triclinic CeHf3O8(010) slab [P-1], O termination above O and O by r²SCAN => energy of occupied surface states above the valence band maximum 0.24 eV, energy of the lowest unoccupied surface state below the CBM 0.28 eV, isotropic part of the surface stress tensor (positive for tension) 3.1 N/m
SrSnSiO5 [C2/c], (130) surface, ending in 2 O over O by r²SCAN => energy of occupied surface states above the valence band maximum 1.28 eV, energy of the lowest unoccupied surface state below the CBM 1.18 eV, isotropic part of the surface stress tensor (positive for tension) 1.4 N/m
monoclinic Ga2CrMoO6(001) slab [C2/c], 3 O termination above Ga by r2SCAN+U => energy of occupied surface states above the valence band maximum 0.63 eV, energy of the lowest unoccupied surface state below the CBM 0.42 eV, isotropic part of the surface stress tensor (positive for tension) 0.2 N/m
orthorhombic distrontium cerate(100) slab [Pbam], O termination above O and Sr by r²SCAN => energy of occupied surface states above the valence band maximum 0.23 eV, isotropic part of the surface stress tensor (positive for tension) -0.2 N/m
orthorhombic Sr2IrO5(100) slab [Pnma], half a layer of O termination above Sr, O and SrIrO2 by r²SCAN => energy of occupied surface states above the valence band maximum 0.44 eV, isotropic part of the surface stress tensor (positive for tension) 0.1 N/m
cubic antiperovskite Mg3SbN(100) slab, half a layer of MgSb termination above Mg2N by r²SCAN => energy of occupied surface states above the valence band maximum 0.24 eV, energy of the lowest unoccupied surface state below the CBM 0.17 eV, isotropic part of the surface stress tensor (positive for tension) 0.3 N/m
monoclinic lithium hydrogen sulfate(011) slab [P2_1/c], HO termination above O by r2SCAN+rVV10 => energy of occupied surface states above the valence band maximum 0.62 eV, isotropic part of the surface stress tensor (positive for tension) 0.0 N/m
monoclinic C4H4BrCsN2O3(001) slab [P2_1/c], H termination above O by r2SCAN+rVV10 => energy of occupied surface states above the valence band maximum 0.18 eV, isotropic part of the surface stress tensor (positive for tension) 0.1 N/m
monoclinic NaDyNiWO6(100) slab [P2_1], O termination above O, O and Dy by r2SCAN+U (remark: 4f levels left out) => energy of occupied surface states above the valence band maximum 0.24 eV, energy of the lowest unoccupied surface state below the CBM 0.74 eV, isotropic part of the surface stress tensor (positive for tension) 0.3 N/m
monoclinic C8H16FeN4Na2O4S2(10-1) slab [P2_1/c], 2 H (out of 3 H) termination above CH, half a layer of H6O4N2, S, CN, C2H, 3 H, Na2Fe, H (out of 3 H) and CH by r2SCAN+rVV10 => energy of occupied surface states above the valence band maximum 0.30 eV, isotropic part of the surface stress tensor (positive for tension) 0.1 N/m
ilmenite-type zinc metasilicate(10-11) slab [R-3], O termination above Si by r²SCAN => energy of occupied surface states above the valence band maximum 0.20 eV, energy of the lowest unoccupied surface state below the CBM 0.50 eV, isotropic part of the surface stress tensor (positive for tension) 1.2 N/m
In2Se5 [I4/m], (110) surface, ending in half a plane of Se over Se and In2Se2 by r2SCAN+rVV10 => energy of occupied surface states above the valence band maximum 0.24 eV, isotropic part of the surface stress tensor (positive for tension) 0.0 N/m
BaAg2S2 [P-3m1], (10-12) surface, ending in S over Ag by r²SCAN => energy of occupied surface states above the valence band maximum 0.23 eV, isotropic part of the surface stress tensor (positive for tension) 0.2 N/m
BaZnMo2O8 [P-3m1], (10-10) surface, ending in O (out of MoO2) over MoO (out of MoO2) and 2 O by r²SCAN => energy of occupied surface states above the valence band maximum 0.55 eV, energy of the lowest unoccupied surface state below the CBM 0.16 eV, isotropic part of the surface stress tensor (positive for tension) 0.1 N/m
BaPbSi2O6 [Cmcm], (010) surface, ending in Ba over 4 O by r²SCAN => energy of occupied surface states above the valence band maximum 0.12 eV, isotropic part of the surface stress tensor (positive for tension) -0.5 N/m
SeO2 [P212121], (001) surface, ending in O over Se by r2SCAN+rVV10 => energy of occupied surface states above the valence band maximum 0.49 eV, isotropic part of the surface stress tensor (positive for tension) 0.5 N/m
monoclinic double perovskite strontium cobalt tungstate(10-1) slab, O termination above O and O by r2SCAN+U => energy of occupied surface states above the valence band maximum 0.25 eV, isotropic part of the surface stress tensor (positive for tension) 0.4 N/m
orthorhombic BaZn2(BO3)2(011) slab [P2_12_12_1], Zn termination above BO4 by r²SCAN => energy of occupied surface states above the valence band maximum 1.03 eV, energy of the lowest unoccupied surface state below the CBM 0.18 eV, isotropic part of the surface stress tensor (positive for tension) -0.9 N/m
Ba2MgSeO6 [Fm-3m], (111) surface, ending in half a plane of Mg over Ba by r²SCAN => energy of occupied surface states above the valence band maximum 0.13 eV, isotropic part of the surface stress tensor (positive for tension) -0.6 N/m
trigonal magnesium aluminate(11-20) slab [P3m1], half a layer of AlO2 termination above MgAlO2 by r²SCAN => energy of occupied surface states above the valence band maximum 0.84 eV, energy of the lowest unoccupied surface state below the CBM 1.17 eV, isotropic part of the surface stress tensor (positive for tension) -0.2 N/m
triclinic Cs2PSe5(100) slab [P-1], Se termination above Cs by r2SCAN+rVV10 => energy of occupied surface states above the valence band maximum 0.14 eV, isotropic part of the surface stress tensor (positive for tension) 0.0 N/m
monoclinic K3GdAs2S8(110) slab [C2/c], K termination above As by r2SCAN+rVV10 => energy of occupied surface states above the valence band maximum 0.52 eV, isotropic part of the surface stress tensor (positive for tension) 0.2 N/m
orthorhombic strontium magnesium fluoride(001) slab [Cmcm], half a layer of F termination above SrMgF by r²SCAN => energy of occupied surface states above the valence band maximum 0.35 eV, energy of the lowest unoccupied surface state below the CBM 0.32 eV, isotropic part of the surface stress tensor (positive for tension) 1.9 N/m
monoclinic Ca2AlMoO6(001) slab [P2_1/c], half a layer of Ca2O2 termination above 2 O by r2SCAN+U => energy of occupied surface states above the valence band maximum 0.37 eV, isotropic part of the surface stress tensor (positive for tension) -0.4 N/m